Within r2SCAN meta-GGA, WMg₂CaN₄ (Pmn2₁) (remark: without LO-TO splitting) is found to have a highest zone-center phonon frequency of 924 cm⁻¹.
Within r2SCAN meta-GGA, t-zirconium oxide is found to have an electronic permittivity by r2SCAN of 5.07. When ZrO2 (P42/nmc) is measured, the electronic permittivity is 4.9 (tetragonal, average over directions).
Zr8Re (C2/m) was studied in Eliashberg theory (on r2SCAN's linear response, with PBEsol's spin-orbit correction), where its Sommerfeld coefficient γ in r2SCAN, with any correction for spin-orbit coupling equals 72.00 mJ/(mol K²), its superconducting temperature by anisotropic Eliashberg theory in r2SCAN, with any correction for spin-orbit coupling equals 14.3 K, its electron-phonon coupling λ equals 1.52, its superconducting temperature by isotropic Eliashberg theory equals 14.0 K, its spread of the superconducting gap over the Fermi surface in r2SCAN, with any correction for spin-orbit coupling equals 32 % and its London penetration depth without defects in r2SCAN, with any correction for spin-orbit coupling equals 105 nm.
Within r2SCAN meta-GGA, TlZnLaSr (P-1) is found to have a shear modulus of 18 GPa and a Young's modulus of 44 GPa.
Within r2SCAN+rVV10, Be5Te4S (Cc) is found to have a bulk modulus of 66 GPa.
Zr6C5N (C2/m) was studied in r2SCAN meta-GGA, where its shear modulus equals 183 GPa and its Young's modulus equals 436 GPa.
Within r2SCAN meta-GGA, BiKF₄ (Pnma) is found to have a calculated band gap of 5.34 eV.
Within r2SCAN+rVV10, CdMgCs₂Br₆ (Fm-3m) is found to have a shear modulus of 17 GPa and a Young's modulus of 44 GPa.